gaseous Co(iPr-dad)2, iPr-dad: 1,4-diisopropyl-1,4-diazabutadiene | r²SCAN-D4//PBE0-D3(BJ) | energy of the broken-symmetry quartet relative to the broken-symmetry doublet 37.8 kJ/mol